low-density amorphous InGaZnO4 (4.75 g/cm³), O atom (bonded to 1 In, 1 Ga and 1 Zn; 3.46 Å from the defect) at an O vacancy holding two H (charge +2; as one H on metal and a hydroxyl; the missing O was bonded to 1 Ga and 2 Zn; nearest metals Ga at 1.8 Å, Zn at 2.5 Å, Zn at 2.8 Å, In at 3.1 Å and Ga at 3.7 Å) / r²SCAN (remark: not checked against measurements; a learned potential made the glass; without the cell's charged background, about 0.2 eV higher per unit of positive charge; with the core hole its sign may differ) / O 1s binding energy shift in the initial-state approximation, relative to the O mean in the pristine film -0.31 eV / defect-induced initial-state shift in the O 1s binding energy of the same atom 0.17 eV